Computed values

- tungsten trioxide (P6mm): r2SCAN+U computed E_g 2.9 eV; vs measured: WO3 (monoclinic, P21/c): band gap = 2.8 eV
- FeCN3H6S2 (P-1): HSE06 computed E_g 2.8 eV
- niobium cobalt arsenide (NbCo2As3) (P-6m2): r2SCAN+rVV10 computed E_g 0.0 eV
- nickel technetium oxide (NiTcO3) (R-3): HSE06 computed E_g 3.1 eV
- Sc6MnNi intermetallic (Amm2): r²SCAN computed E_g 0.0 eV
- Ga4O3 (C2/m): r²SCAN computed E_g 0.0 eV
- barium nickel oxide (BaNi4O8) (P-3m1): r2SCAN+U computed E_g 0.2 eV
- Sr3HfO5 (C2): r²SCAN computed E_g 4.1 eV
- zinc titanium nitride (I-42d): HSE06 computed E_g 2.7 eV
- BaTiP2 (R-3m): r²SCAN computed E_g 0.0 eV
- Li3Mn8O16 (Pm): r2SCAN+U computed E_g 0.7 eV
- lanthanum yttrium titanium oxide (LaYTiO5) (P21/m): r²SCAN computed E_g 3.8 eV